With r2SCAN+rVV10, we obtain for InTeSe3 [P2_1/m] a tellurium 5p band centre (filled states only, Fermi level at zero) of -3.86 eV, an occupation n_4p per Se atom of 4.4 and a selenium 4p band centre (filled states only, Fermi level at zero) of -2.63 eV.
With r2SCAN+rVV10, we obtain for ZrY5Sb6 [C2/m] an antimony 5p band centre (filled states only, Fermi level at zero) of -2.76 eV.
Calculations on La2AsS [P4/mmm] with r2SCAN+rVV10 yield an arsenic 4p band centre (filled states only, Fermi level at zero) of -2.63 eV, an occupation n_3p per S atom of 4.6 and a sulfur 3p band centre (filled states only, Fermi level at zero) of -4.39 eV.
Calculations on PaHSeBr [R3m] with r2SCAN+rVV10 yield a selenium 4p band centre (filled states only, Fermi level at zero) of -3.15 eV, an occupation n_4p per Br atom of 5.1 and a bromine 4p band centre (filled states only, Fermi level at zero) of -5.07 eV.
Calculations on TiU2Rb2Se6 [C2/m] with r2SCAN+rVV10 yield a titanium 3d band centre (filled states only, Fermi level at zero) of -2.12 eV, an occupation n_4p per Se atom of 4.6 and a selenium 4p band centre (filled states only, Fermi level at zero) of -3.18 eV.
With r2SCAN+rVV10, we obtain for IrTe2S6 [C2/m] a sulfur 3p band centre (filled states only, Fermi level at zero) of -3.29 eV.
Calculations on Mo2ScYC3 [Cm] with r2SCAN yield a carbon 2p band centre (filled states only, Fermi level at zero) of -3.71 eV.
Calculations on GaBi2 [P6/mmm] with r2SCAN+rVV10 yield a bismuth 6p band centre (filled states only, Fermi level at zero) of -3.00 eV.